First-principles data

r2SCAN ΔSCF on r2SCAN+rVV10 geometries run on clean W(110), surface W atom (bonded to 10 W, and to Cl and Mo of the adsorbate; level with the adsorbate-free surface's top heavy atom; one of 2 alike) beside intact adsorbed MoCl5, adsorbate coverage of 0.88 per nm² (remark: its lab check passed, but had no case like this; may be in another magnetic state; at best metastable, as a reacted form is lower) finished: tungsten 4f7/2 electron binding energy below the Fermi level after calibration against a single experimental peak = 31.10 eV, W 4f7/2 binding energy shift relative to the substrate peak = -0.29 eV, W 4f7/2 initial-state shift vs. the substrate line = -0.23 eV, W 4f7/2 final-state shift vs. the substrate line = -0.06 eV